one-shot HSE06 on r2SCAN+rVV10 orbitals and geometries run on a free-standing (101) film of 6 cation layers cut from tetragonal (P42/nmc) ZrO2, indexed on a 3.6 × 3.6 × 5.2 Å cell, bare, doped with 2 Gd for Zr and 1 O vacancy per 45 Å² cell, dopants in the outermost cation layer (remark: not checked against measurements) finished: ΔE_sol (host + bixbyite Gd2O3 → doped host + monoclinic ZrO2) = -0.786 eV per Gd
transition-state theory on rev-vdW-DF2//r2SCAN+rVV10 run on amorphous SiO2 surface with an OH density of 4.1 nm⁻², reaction Mo(cht)(CO)3 → Mo(cht)(CO)2* + CO (Mo(cht)(CO)3 = tricarbonyl(cycloheptatriene)molybdenum) at a full inhibitor layer of bis(dimethylamino)dimethylsilane (bound by SiMe2(NMe2)2 + H* → SiC4H12N* + C2H7N; 2.1 per nm²), 1.45 nm² periodic slab, gas held at 10 Pa (remark: not checked against measurements; an unconfirmed saddle; one patch of a glass that a learned potential made; other bonds change too; the slab has a lower form; with estimated vibrations) finished: lg(r_net / s⁻¹) per site, competing pathways excluded, T = 150 °C = -22.0, lg(r_net / s⁻¹) per site, competing pathways excluded, T = 250 °C = -18.0, lg(r_net / s⁻¹) per site, competing pathways excluded, T = 350 °C = -15.3
harmonic transition-state theory on rev-vdW-DF2 run on reaction Rh(C2H4)2(Cp)* → Rh(cyclo[CCHCHCHCH])(C2H4)2* + H* on Rh(111) precovered with 10.2 O per nm², surface cell area 1.57 nm² (remark: this method missed its lab check on clean surfaces' barriers; any barrier to entering the layer is left out; may be too fast, as any rise to the separated fragments isn't counted) finished: log10(sr) at 300 °C, with sr the reactive sticking coefficient without blocking by the layer = -0.1
RPBE + defect scattering theory run on elemental tantalum (Im-3m), Al substitutional (Al_Ta) finished: residual resistivity increase per at.% of defects, dilute limit = 5.54 μΩ cm per at.%
HSE06 on r2SCAN geometries run on amorphous oxide with a metal composition of In:Ga:Zn = 10:1:1, In atom (bonded to 4 O and 1 H; to 5 O without the defect; 2.25 Å from the defect) at an O vacancy holding one H (charge +1; as H on metal; the missing O was bonded to 3 In; nearest metals In at 2.1 Å, In at 2.3 Å, In at 2.4 Å, In at 2.9 Å and Zn at 3.2 Å) (remark: such values missed their lab check, which had only other elements; a learned potential made the glass) finished: C_Q (e²qQ/h) of ¹¹⁵In = 227 MHz
PBEsol ΔSCF on r2SCAN+rVV10 geometries run on bare amorphous Al2O3, Cl atom (bonded to Al of the surface) of reacted AlMe2Cl (split into C2H6Al (on Al and O) and Cl (on Al)), coverage 0.90 per nm² (remark: its lab check passed, but had no case like this; one small patch, and a learned potential made the glass; other products may be lower) finished: Cl 2p3/2 XPS binding energy referred to the vacuum level of the surface before adsorption and calibrated to a single measured peak = 204.35 eV
PBEsol on r2SCAN+rVV10 geometries run on a shorted capacitor of tetragonal (P4mm) PbTiO3 (001) between RuO2-ended SrRuO3(001) electrodes, 13 cation planes thick, ending in PbO, cubic perovskite SrRuO3 strained to fit the film, abrupt single-domain model (remark: the same calculation in HSE06 missed its lab check; a band edge is near the Fermi level in r2SCAN+rVV10, so carriers may spill into the film) finished: electron barrier Φe at the interface with negative bound polarization charge = 0.92 eV, n-type Schottky barrier with polarisation pointing towards the interface = -0.04 eV, depth of the valence-band maximum below the electrode Fermi level (P away from the interface) = 0.69 eV, depth of the valence-band maximum below the electrode Fermi level (P toward the interface) = 1.65 eV
r2SCAN run on amorphous oxide with a metal composition of In:Ga:Zn = 4:1:1, Ga atom (bonded to 5 O; 3.35 Å from the defect) at interstitial H (charge -1; as H on metal; nearest metals In at 1.8 Å, Zn at 2.1 Å, In at 2.6 Å, Zn at 2.8 Å and In at 3.0 Å) (remark: not checked against measurements; a learned potential made the glass; usually not the lowest form at this charge; without the cell's charged background, about 0.2 eV higher per unit of positive charge; with the core hole its sign may differ) finished: initial-state Ga 1s core-level shift (CLS) from the mean Ga binding energy in the defect-free film = 0.23 eV, defect-induced initial-state shift in the Ga 1s binding energy of the same atom = 0.12 eV
PBEsol (partly with r2SCAN force constants) + T-matrix and Boltzmann transport run on diamond cubic elemental silicon (Fd-3m), Pb substitutional (Pb_Si), neutral defects, 1 × 10²⁰ cm⁻³, 300 K, RTA (remark: the same calculation in r2SCAN missed its lab check) finished: phonon frequency at 50% cumulative lattice thermal conductivity = 3.3 THz, phonon mean free path at 50% cumulative thermal conductivity = 86 nm
r2SCAN run on 180° domain wall of (010) orientation in HfO2 in its polar orthorhombic Pca2_1 structure, with the tetragonal pattern reversed and the polar layers in register, which is locally Pbca, strained across the polar axis by -1.5% along a and 0% along b (remark: not checked against measurements) finished: domain wall energy = -41.9 mJ/m², DW motion barrier, whole wall one step, O crossing the cation plane = 250.5 mJ/m², change in P across the wall, with O moving through the cation plane = 137.1 μC cm⁻²
r2SCAN run on OsYB2 (Pnma), cell setting with b < a < c finished: lattice constant a = 5.890 angstrom, unit-cell parameter b = 5.306 angstrom, cell parameter along the c axis = 6.372 angstrom
HSE06 run on LiRhIn2 (Fm-3m), r2SCAN structure finished: average Fermi velocity = 11.4 ×10⁵ m/s